Calculated properties

Task: estimate the HSE06 result for the (010) surface of SnGe3 (Imm2) (13.7 Å film, hydrogen-capped) (remark: doubtful).
Answer: electron affinity χ 4.24 eV

Q: What does r2SCAN give for neutral $\mathrm{V_{F}}$ (site 5 of 6) in a sheet of CaSb$_2$F$_{12}$ (calculated in a cell of 30 atoms) (remark: doubtful)?
A: The electron affinity χ is 6.80 eV.

Q: What does HISS give for the BaAg$_2$GeS$_4$ (001) surface (I222, no. 23) (11.9 Å thick)?
A: The electron affinity χ is 3.21 eV.

Q: What does HSE12+SOC give for the InAlTe$_3$ (010) surface (P2$_1$/c, no. 14) (8.1 Å thick)?
A: The electron affinity χ is 3.91 eV.